Calculations on orthorhombic ordered Zr0.5Hf0.5Pd [Cmmm, no. 65] with LDA yield an electronic density of states near the Fermi level (within about 0.4 eV) of 0.929 states/eV per atom.